Calculated properties

M-phase (P21/c) HfO2 (111) film with 5 layers of metal ions and vacuum on both sides, double-sided H2O adsorption, 1 per side per 49 Å² cell
functional: one-shot HSE06 on r²SCAN+rVV10 orbitals and geometries
remark: not checked against measurements
energy relative to the bulk monoclinic (P21/c) phase and free H2O at 0 K: 253.5 meV per cation

freestanding (001)-oriented antipolar Pbca Hf0.5Zr0.5O2 thin film with a thickness of 6 cation layers, indexed with a = 10.0 Å, b = 5.2 Å, c = 5.1 Å, alternating Hf/Zr layers, coverage of 5 H2O per 53 Å² surface cell on each side
functional: one-shot HSE06 on r²SCAN+rVV10 orbitals and geometries
remark: not checked against measurements
energy relative to the bulk monoclinic (P21/c) phase and free H2O at 0 K: -14.4 meV per cation
energy of the crystal that it was cut from relative to the bulk monoclinic (P21/c) phase: 55.1 meV per cation

vacuum-separated ZrO2 (100) slab containing 8 cation planes and constructed from the tetragonal structure (space group P42/nmc), indexed in a 3.6 × 3.6 × 5.2 Å basis, double-sided H2O adsorption, 2 per side per 37 Å² cell
functional: r²SCAN on r²SCAN+rVV10 geometries
remark: not checked against measurements
energy relative to the bulk monoclinic (P21/c) phase and free H2O at 0 K: 132.5 meV per cation
energy of the crystal that it was cut from relative to the bulk monoclinic (P21/c) phase: 79.8 meV per cation